First-principles data

1. Mo2PtAl9 (space group R3), neutral Mo vacancy (next to 12 Al), 48-atom cell, from the pure elements: r²SCAN+D3(BJ)-ATM formation energy 3.66 eV
2. zircon-type scandium arsenate (space group I41/amd), neutral arsenic vacancy defect, 36-atom supercell, elemental reference states: WC (remark: doubtful: it includes the strain energy of another functional's geometry) formation energy 6.83 eV
3. AgGaSe2O8 (space group C2/m), neutral gallium vacancy defect, 48-atom supercell, elemental reference states: MACE-MPA-0+D3(BJ) (machine-learned potential) formation energy 6.68 eV
4. intermetallic Mg7In (space group C2/m), neutral interstitial nitrogen, supercell of 32 atoms, under magnesium-rich conditions: r2SCAN meta-GGA formation energy -0.78 eV
5. Sr2MnS2F2 (space group P-4m2), neutral manganese antisite on the strontium site, 28-atom supercell, elemental reference states: DFT (PBEsol) formation energy 5.25 eV
6. In5Ga3As5Sb3 (space group Cm), neutral As-on-Ga antisite (site 2 of 3), 48-atom cell, from the pure elements: r2SCAN meta-GGA formation energy 1.60 eV
7. cobalt rhenium oxide (CoRe2O8) (space group P-3), neutral oxygen vacancy defect (1-fold site), 33-atom supercell, elemental reference states: rev-vdW-DF2 formation energy 3.71 eV
8. intermetallic Ni9ZnGa2 (space group P4/mmm), neutral gallium antisite on the nickel site (site 3 of 4), 48-atom supercell, elemental reference states: PET-OMat-S (machine-learned potential) formation energy -0.50 eV
9. intermetallic Ca2Cu3ZnGa4 (space group P-4m2), neutral zinc antisite on the gallium site (site 1 of 3), 30-atom supercell, elemental reference states: BEEF-vdW (remark: doubtful: it includes the strain energy of another functional's geometry) formation energy 0.26 eV
10. Ca3Ga5 (space group P21/m), neutral Ca vacancy (next to 4 Ca and 11 Ga), 32-atom cell, Ga-rich: r2SCAN meta-GGA formation energy 0.94 eV
11. ScTe (scandium monotelluride) (space group P4/nmm), neutral tellurium antisite on the scandium site, supercell of 32 atoms, under scandium-rich conditions: HSE06 hybrid DFT (remark: doubtful: it includes the strain energy of another functional's geometry) formation energy 3.42 eV
12. hafnium tantalum vanadium germanide (HfTaV2Ge2) (space group P4mm), neutral hafnium antisite on the vanadium site, 24-atom supercell, elemental reference states: r2SCAN meta-GGA formation energy 0.67 eV